Computed values

## MgCdCo2O4 (space group P3m1)
PET-OMat-S (machine-learned potential) results
remark: not the ground state
C44: 21.60 GPa
Hill-averaged Poisson ratio: 0.392
v_L (polycrystal): 5.361 km s⁻¹
polycrystalline shear wave velocity: 2.262 km s⁻¹
Debye temperature from elastic constants: 320.4 K